DFT results

1. H-covered Ge(111), reaction GeH3SiH3(g) + H* → SiH3* + GeH4(g) (exchange with a surface group; the two bonds swap partners) at a surface Ge atom, 1.25 nm² cell: HSE06-D3(BJ)//r²SCAN+rVV10 (remark: not checked against measurements) barrier height referenced to the adsorbed state 2.13 eV, ΔE$_{TS}$ with reactants at infinite separation as reference 1.77 eV, reverse barrier from the adsorbed products 2.39 eV, effective energy barrier including the desorption step (largest climb from any state to any later state) 2.13 eV
2. bilayer of GaSe-type In2SSe (S-In-In-Se from the bottom) in AbbA BaaB stacking, site order: bottom to top, uppercase = anion: HSE06 on r²SCAN+rVV10 geometries (remark: not checked against measurements) valence band edge E$_{v}$ relative to the upper vacuum level (at fractional position 0.19 along the line from Γ to K) -6.255 eV, layer-projected weight of the valence band maximum (VBM) on layer 1 from the bottom 60 %, layer-projected weight of the valence band maximum (VBM) on layer 2 from the bottom 40 %, E$_{CBM}$ at Γ w.r.t. the vacuum above the top surface -4.195 eV, fraction of the CBM probability density in layer 1 from the bottom 37 %, fraction of the CBM probability density in layer 2 from the bottom 63 %
3. the aqueous oxidation of the Ge-Ge bond of GeH2(OH)-GeH3 (a cluster model of germanium) by H2O2 with HF, 3 further explicit waters, etchant at 1 mol/L, its parts already together, multistep oxidation: ωB97M-V/C-PCM//B3LYP-D4 (remark: this method missed its lab check; probably too high, as this functional overestimates saddles with a long O-O bond; ωB97M-V's barriers for Ge and SiGe are far above those from measured etch rates) ΔG‡ at 25 °C (maximum rise in G from the reactants or any prior minimum) 123.1 kJ mol⁻¹, common logarithm of the transition-state theory (TST) rate per bond per second with 1 molar pre-associated etchant at 25 °C -8.8
4. bixbyite In$_{2}$O$_{3}$ (Ia-3, No. 206), osmium substitutional on indium, charge +3, spin 1, on the In site with 6 O at a mean 2.19 Å, about C2 symmetry, nucleus: O with 1 Os at 2.08 Å and 3 In at 2.16 to 2.30 Å, 2.08 Å from the atom with the most spin, mean of 2 alike: HSE principal component of A(¹⁷O) with the smallest absolute value -3.01 MHz, ¹⁷O HFC principal value A$_{ii}$ (second largest in magnitude) 3.61 MHz, ¹⁷O HFC principal value A$_{ii}$ (greatest in magnitude) 5.39 MHz, A$_{iso}$^core(¹⁷O) 0.27 MHz